Computed values

(010)-oriented Al2AsInSb2 surface [Cm], film thickness 8.7 Å by DFT-r2SCAN -> average nearest-neighbor distance ⟨dNN⟩ 2.552 Å, film thickness t from the outermost nuclear positions 7.289 Å, minimum interatomic distance 2.415 Å